Computed values

## YHfAu4 (P4/mmm)
rev-vdW-DF2 results
volume: 19.4 Å³ per atom